Simulation summary

compound & system & functional & remark & result \\
\hline
the gas-phase ligand exchange WBr5 + SiH3N(CH3)2 → W(N(CH3)2)Br4 + SiH3Br & - & transition-state theory with Eckart tunneling on ωB97M-V//ωB97X-D3(BJ) (ωB97X-V for some structures) & not checked against measurements; overstated, as the saddle lies below the reactants; strong spin-orbit coupling is left out & log₁₀ of the rate coefficient in cm³ molecule⁻¹ s⁻¹ at 100 °C in the high-pressure limit -17.9; log₁₀ of the rate coefficient in cm³ molecule⁻¹ s⁻¹ at 200 °C in the high-pressure limit -17.7; log₁₀ of the rate coefficient in cm³ molecule⁻¹ s⁻¹ at 300 °C in the high-pressure limit -17.5; log₁₀ of the rate coefficient in cm³ molecule⁻¹ s⁻¹ at 400 °C in the high-pressure limit -17.3 \\
gas-phase protolysis TaH3Cp2 + HCl → TaH3CpCl + CpH & - & transition-state theory with Eckart tunneling on PBE0-D3(BJ)//ωB97X-D3(BJ) & the same calculation in ωB97M-V missed its lab check on rates & log₁₀ of the rate coefficient in cm³ molecule⁻¹ s⁻¹ at 100 °C in the high-pressure limit -35.1; log₁₀ of the rate coefficient in cm³ molecule⁻¹ s⁻¹ at 200 °C in the high-pressure limit -30.4; log₁₀ of the rate coefficient in cm³ molecule⁻¹ s⁻¹ at 300 °C in the high-pressure limit -27.3; log₁₀ of the rate coefficient in cm³ molecule⁻¹ s⁻¹ at 400 °C in the high-pressure limit -25.1 \\
homogeneous gas-phase protolytic reaction between Nb(NH$_2$)F$_4$ and NH$_3$ producing Nb(NH$_2$)$_2$F$_3$ and HF & - & transition-state theory with Eckart tunneling on PW6B95-D3(BJ)//ωB97X-D3(BJ) & the same calculation in ωB97M-V missed its lab check on rates & log₁₀ of the rate coefficient in cm³ molecule⁻¹ s⁻¹ at 100 °C in the high-pressure limit -22.0; log₁₀ of the rate coefficient in cm³ molecule⁻¹ s⁻¹ at 200 °C in the high-pressure limit -20.1; log₁₀ of the rate coefficient in cm³ molecule⁻¹ s⁻¹ at 300 °C in the high-pressure limit -18.8; log₁₀ of the rate coefficient in cm³ molecule⁻¹ s⁻¹ at 400 °C in the high-pressure limit -17.9 \\
abstraction B(CH$_3$)$_3$(g) + O(g) → B(CH$_2$)(CH$_3$)$_2$(g) + OH(g) & - & transition-state theory with Eckart tunneling on ωB97M-V//ωB97X-D3(BJ) & - & log₁₀ of the rate coefficient in cm³ molecule⁻¹ s⁻¹ at 100 °C in the high-pressure limit -13.4; log₁₀ of the rate coefficient in cm³ molecule⁻¹ s⁻¹ at 200 °C in the high-pressure limit -13.0; log₁₀ of the rate coefficient in cm³ molecule⁻¹ s⁻¹ at 300 °C in the high-pressure limit -12.7; log₁₀ of the rate coefficient in cm³ molecule⁻¹ s⁻¹ at 400 °C in the high-pressure limit -12.5 \\
the gas-phase protolysis Ni(CH2CHCH2)Cp + CH3CH(CH3)OH → Ni(CH3CH(CH3)O)Cp + CH3CHCH2 & - & transition-state theory with Eckart tunneling on r²SCAN-D4//ωB97X-D3(BJ) & the same calculation in ωB97M-V missed its lab check on rates; needs a change of spin, so may be far slower; another path, which needs no crossing of spins, may set the rate & log10 of the high-pressure-limit rate constant (cm³ molecule⁻¹ s⁻¹) for the triplet pathway at 100 °C -24.3; log10 of the high-pressure-limit rate constant (cm³ molecule⁻¹ s⁻¹) for the triplet pathway at 200 °C -22.3; log10 of the high-pressure-limit rate constant (cm³ molecule⁻¹ s⁻¹) for the triplet pathway at 300 °C -21.0; log10 of the high-pressure-limit rate constant (cm³ molecule⁻¹ s⁻¹) for the triplet pathway at 400 °C -20.0 \\
the gas-phase abstraction Ir(EtCp)(CO)2 + CH3 → Ir(cyclo[C(CH2CH2)CHCHCHCH])(CO)2 + CH4 & - & transition-state theory with Eckart tunneling on r²SCAN-D4//ωB97X-D3(BJ) & not checked against measurements & log₁₀ of the rate coefficient in cm³ molecule⁻¹ s⁻¹ at 100 °C in the high-pressure limit -18.5; log₁₀ of the rate coefficient in cm³ molecule⁻¹ s⁻¹ at 200 °C in the high-pressure limit -17.6; log₁₀ of the rate coefficient in cm³ molecule⁻¹ s⁻¹ at 300 °C in the high-pressure limit -16.9; log₁₀ of the rate coefficient in cm³ molecule⁻¹ s⁻¹ at 400 °C in the high-pressure limit -16.4 \\
gas-phase ligand-exchange reaction NbCl$_5$ + GeH$_4$ → NbHCl$_4$ + GeH$_3$Cl & - & transition-state theory with Eckart tunneling on CCSD(T)//ωB97X-D3(BJ) & not checked against measurements; its basis overbinds saddles with such heavy atoms, so the barrier is probably too low & log₁₀ of the rate coefficient in cm³ molecule⁻¹ s⁻¹ at 100 °C in the high-pressure limit -25.7; log₁₀ of the rate coefficient in cm³ molecule⁻¹ s⁻¹ at 200 °C in the high-pressure limit -23.0; log₁₀ of the rate coefficient in cm³ molecule⁻¹ s⁻¹ at 300 °C in the high-pressure limit -21.2; log₁₀ of the rate coefficient in cm³ molecule⁻¹ s⁻¹ at 400 °C in the high-pressure limit -19.9 \\
gas-phase reaction of Ni(PF$_3$)$_3$ with CH$_3$CH$_2$I giving the oxidative-addition product Ni(C$_2$H$_5$)I(PF$_3$)$_3$ & - & transition-state theory with Eckart tunneling on PBE0-D3(BJ)//ωB97X-D3(BJ) & the same calculation in ωB97M-V missed its lab check on rates; may be far slower at low pressure; backside and radical paths weren't searched & log₁₀ of the rate coefficient in cm³ molecule⁻¹ s⁻¹ at 100 °C in the high-pressure limit -22.8; log₁₀ of the rate coefficient in cm³ molecule⁻¹ s⁻¹ at 200 °C in the high-pressure limit -21.3; log₁₀ of the rate coefficient in cm³ molecule⁻¹ s⁻¹ at 300 °C in the high-pressure limit -20.3; log₁₀ of the rate coefficient in cm³ molecule⁻¹ s⁻¹ at 400 °C in the high-pressure limit -19.5 \\
gas-phase ligand-exchange reaction SiH(CH$_3$)$_3$ + SiCl(CH$_3$)$_3$ → SiHCl(CH$_3$)$_2$ + Si(CH$_3$)$_4$ & - & transition-state theory with Eckart tunneling on PBE0-D3(BJ)//ωB97X-D3(BJ) & not checked against measurements & log₁₀ of the rate coefficient in cm³ molecule⁻¹ s⁻¹ at 100 °C in the high-pressure limit -45.6; log₁₀ of the rate coefficient in cm³ molecule⁻¹ s⁻¹ at 200 °C in the high-pressure limit -39.2; log₁₀ of the rate coefficient in cm³ molecule⁻¹ s⁻¹ at 300 °C in the high-pressure limit -35.0; log₁₀ of the rate coefficient in cm³ molecule⁻¹ s⁻¹ at 400 °C in the high-pressure limit -32.0 \\
gas-phase oxidative addition Ru(CH3)Cp(CO) + H2O → RuH(CH3)Cp(OH)(CO) & - & transition-state theory with Eckart tunneling on ωB97M-V//ωB97X-D3(BJ) & this method missed its lab check on rates; may be far slower at low pressure & log₁₀ of the rate coefficient in cm³ molecule⁻¹ s⁻¹ at 100 °C in the high-pressure limit -21.0; log₁₀ of the rate coefficient in cm³ molecule⁻¹ s⁻¹ at 200 °C in the high-pressure limit -19.5; log₁₀ of the rate coefficient in cm³ molecule⁻¹ s⁻¹ at 300 °C in the high-pressure limit -18.5; log₁₀ of the rate coefficient in cm³ molecule⁻¹ s⁻¹ at 400 °C in the high-pressure limit -17.8 \\
gas-phase Ir(hfac)(CO) + CH$_3$OH oxidative addition yielding IrH(CH$_3$O)(hfac)(CO) & hfac: hexafluoroacetylacetonate & transition-state theory with Eckart tunneling on r²SCAN-D4//ωB97X-D3(BJ) & the same calculation in ωB97M-V missed its lab check on rates; overstated, as the saddle lies below the reactants; may be far slower at low pressure & log₁₀ of the rate coefficient in cm³ molecule⁻¹ s⁻¹ at 100 °C in the high-pressure limit -9.4; log₁₀ of the rate coefficient in cm³ molecule⁻¹ s⁻¹ at 200 °C in the high-pressure limit -9.3; log₁₀ of the rate coefficient in cm³ molecule⁻¹ s⁻¹ at 300 °C in the high-pressure limit -9.3; log₁₀ of the rate coefficient in cm³ molecule⁻¹ s⁻¹ at 400 °C in the high-pressure limit -9.4 \\
gas-phase ligand-exchange reaction MoH(O)$_2$Cl + SiH$_4$ → MoH$_2$(O)$_2$ + SiH$_3$Cl & - & transition-state theory with Eckart tunneling on CCSD(T)//ωB97X-D3(BJ) & not checked against measurements; its basis overbinds saddles with such heavy atoms, so the barrier is probably too low & log₁₀ of the rate coefficient in cm³ molecule⁻¹ s⁻¹ at 100 °C in the high-pressure limit -25.6; log₁₀ of the rate coefficient in cm³ molecule⁻¹ s⁻¹ at 200 °C in the high-pressure limit -23.0; log₁₀ of the rate coefficient in cm³ molecule⁻¹ s⁻¹ at 300 °C in the high-pressure limit -21.3; log₁₀ of the rate coefficient in cm³ molecule⁻¹ s⁻¹ at 400 °C in the high-pressure limit -20.1 \\